Computed values

Crystal  Symmetry  System  Theory  Result
strontium hexafluorogermanate  Fm-3m  -  r2SCAN+SOC  computed smallest direct gap 7.282 eV
Cu2YMg  P6_3/mmc  -  SG4  formation energy from the elements -0.18 eV per atom
Hg3Mg3S4Te2  P3m1  -  HISS  effective mass of electrons 0.15 m0
Sn3SeTe2  P-3m1  -  r2SCAN meta-GGA  elastic constant C44 47.08 GPa; Poisson's ratio νH in the Hill approximation 0.234; polycrystalline longitudinal elastic wave velocity vl 3.738 km/s; vt (polycrystal) 2.201 km/s; Debye temperature (elastic) 232.5 K
MgGe2Zn4O7  R3m  -  SOGGA  computed smallest direct gap 0.679 eV
stannite-type HgCu2GeS4  -  +1% biaxial strain in the (110) plane, other dimensions held  PET-OMAD-S (machine-learned potential)  strain energy 2.070 meV per atom; average in-plane stress (tensile positive) 1.659 GPa
Mg5CaP4  P-3m1  +1.6% biaxial strain in the (0001) plane  HSE06 hybrid DFT  lowest zone-center optical phonon frequency (negative if imaginary) 86.08 1/cm
ZnLiKTe2  I-4m2  -  r2SCAN meta-GGA  orientationally averaged electronic relative permittivity εr,∞ 5.486; long-wavelength refractive index n∞ averaged over polarisation directions 2.342; Δn (ne − no) -0.173